At the r2SCAN+SOC level, Bi₂PSbTl₄ (I4̄, tetragonal) (remark: doubtful: it includes the strain energy of another functional's geometry) shows a ΔH_f of 0.1 eV/atom.

According to PET-OMAD-S (machine-learned potential), Na₂S₄SnZr (P2/m, monoclinic) has a ΔH_f of -1.2 eV/atom.

At the r2SCAN level, BaCu₃Rh₂ (P6/mmm, hexagonal) shows a ΔH_f of 0.0 eV/atom.

At the PBEsol level, LaSiTi (P4/nmm, tetragonal) shows a ΔH_f of -0.6 eV/atom.

At the r2SCAN level, CdHgSe₄Zn₂ (I4̄2m, tetragonal) shows a ΔH_f of -0.7 eV/atom.

According to N12, Al2TaAsO8 (Cmmm) (remark: doubtful: it includes the strain energy of another functional's geometry) has a ΔH_f of -2.4 eV/atom.

According to r2SCAN+D3(BJ), LuSe₄Ta (P2/c, monoclinic) has a ΔH_f of -1.2 eV/atom.

According to r2SCAN, Co2GeS4 (I-42m) has a ΔH_f of -0.5 eV/atom.

According to r2SCAN+D4, AuBiO₂ (C2/m, monoclinic) has a ΔH_f of -0.8 eV/atom.

At the PET-MAD-S 1.6 (machine-learned potential) level, Cu₂Y₃Zn (P4/mmm, tetragonal) shows a ΔH_f of -0.3 eV/atom.

At the MACE-MPA-0 (machine-learned potential) level, AlAsGa₂InSb₃ (Cm, monoclinic) shows a ΔH_f of -0.2 eV/atom.

At the LDA level, GaMgPt₂ (P4/mmm, tetragonal) shows a ΔH_f of -0.7 eV/atom.

According to SG4, BrCsF (I4/mmm, tetragonal) has a ΔH_f of -1.8 eV/atom.

According to r2SCAN, TaWCN (P-6m2) has a ΔH_f of -0.6 eV/atom.

According to SevenNet-l3i5+D3(BJ) (machine-learned potential), AlFSe (C2/m, monoclinic) has a ΔH_f of -1.9 eV/atom.

At the optB88-vdW level, InSbSn₂ (R3m, rhombohedral) (remark: doubtful: it includes the strain energy of another functional's geometry) shows a ΔH_f of 0.1 eV/atom.

According to r2SCAN+SOC, AlAs₅Ga₂In₂ (I4̄m2, tetragonal) has a ΔH_f of -0.5 eV/atom.

According to r2SCAN, Al₂Au₂CuSc₂Zn (P4̄m2, tetragonal) has a ΔH_f of -0.6 eV/atom.

According to PET-OMat-S (machine-learned potential), AlCl₆MgTl (P312, trigonal) has a ΔH_f of -1.7 eV/atom.

According to r2SCAN, Zr3VC2N2 (R-3m) (remark: not the ground state; doubtful) has a ΔH_f of -1.2 eV/atom.

According to r2SCAN, barium magnesium tetrafluoride (BaMgF₄) (Cmcm, orthorhombic) has a ΔH_f of -4.0 eV/atom.

At the SG4 level, LaPtTe (P6̄m2, hexagonal) shows a ΔH_f of -1.2 eV/atom.

According to LDA, ClHKNaO (Pm, monoclinic) (remark: doubtful: it includes the strain energy of another functional's geometry) has a ΔH_f of -1.7 eV/atom.

According to PBEsol, Sc₃Te (Cmcm, orthorhombic) has a ΔH_f of -0.7 eV/atom.

At the HSE06 level, C₃SiTi₄ (Pm3̄m, cubic) shows a ΔH_f of -0.5 eV/atom.

At the SevenNet-0 (machine-learned potential) level, B₃InP₃Sb (P3m1, trigonal) shows a ΔH_f of 0.1 eV/atom.

At the r2SCAN level, D022 NbAl3 (I4/mmm) shows a ΔH_f of -0.5 eV/atom.

At the PET-OMAD-S (machine-learned potential) level, Cd2HgS2Se (Imm2) shows a ΔH_f of -0.5 eV/atom.

At the PBEsol level, CaYZn (I4mm) shows a ΔH_f of -0.2 eV/atom.

At the r2SCAN level, BaMg₃N₄Sn (Cm, monoclinic) shows a ΔH_f of -0.7 eV/atom.

At the SevenNet-0 (machine-learned potential) level, Sr3CaH8 (I4/mmm) shows a ΔH_f of -0.6 eV/atom.

At the PBEsol level, K2NiF4-type Rb2ZnF4 (I4/mmm) shows a ΔH_f of -2.6 eV/atom.